Computed values

* an N vacancy with added H near the interface of Si3N4 on the polar faces of GaN, 3.9 Å into the GaN from interface 1, the Ga face, (0001), of GaN against Si3N4: HSE06 hybrid DFT (remark: one site in one model; a metastable level; this method missed its lab check) transition level above valence band of GaN (+1/0) 1.80 eV
* an N vacancy with added Cl near the interface of SiO2 on GaN(1-100), 0.5 Å into the GaN from interface 1: r2SCAN meta-GGA (remark: one site in one model; a metastable level in HSE06; includes a wider rearrangement of the stack; its depth differs with its charge; the same calculation in HSE06 missed its lab check) transition level above valence band of GaN (+1/0) 0.87 eV
* V_N–H complex near the Al2SiO5/GaN(0001) interface, Al2SiO5/GaN interface 2, nitrogen-polar (000-1) orientation of the GaN, 0.8 Å into the GaN: HSE06 hybrid DFT (remark: one site in one model; one charge is only metastable; the glass itself may hold the carrier; its depth differs with its charge; this method missed its lab check) transition level above valence band of GaN (0/-1) 3.83 eV, transition level above valence band of GaN (-1/-2) 4.18 eV